Calculated properties

Task: estimate the r2SCAN+rVV10 result for antipolar orthorhombic (Pbca) ZrO2 with Ca on 6.25% of the cation sites and Nb on 12.5% of the cation sites (stress-free, one quasi-random Zr26Nb4Ca2O64 cell).
Answer: mean Bader charge of Nb 2.87 e, mean Bader charge of Zr 2.69 e, mean Bader charge of Ca 1.58 e and mean Bader charge of O -1.32 e